DFT results

- orthorhombic BiAuRb₂ [Cmcm]: PBEsol E_f -0.38 eV atom⁻¹
- tetragonal CuMo₂Ti₂ [I4/mmm]: rMS-RPBEl E_f -0.13 eV atom⁻¹
- Ag3HfF7 [Cm]: PBEsol E_f -2.19 eV atom⁻¹
- monoclinic TlRbK₂I₄ [P2/m]: r2SCAN E_f -1.59 eV atom⁻¹
- BaRaSe2 [P4/mmm], 1 + 1 superlattice: PBEsol+SOC E_f -1.98 eV atom⁻¹
- hexagonal Ni₆ZrSi₄ [P6̄m2]: HSE06 E_f -0.71 eV atom⁻¹
- Ba2NaO3 [Immm]: HSE06 E_f -1.77 eV atom⁻¹
- trigonal Zn₂OCl₂ [P3̄m1]: r2SCAN+D3(BJ) E_f -1.33 eV atom⁻¹